Simulation summary

Calculations on Au₂Ba₆In (Immm, No. 71) with r2SCAN yield a nearest neighbours (Au–Au) of 2.95 Å, a nearest neighbours (Ba–Au) of 3.31 Å and a nearest neighbours (Ba–In) of 3.61 Å.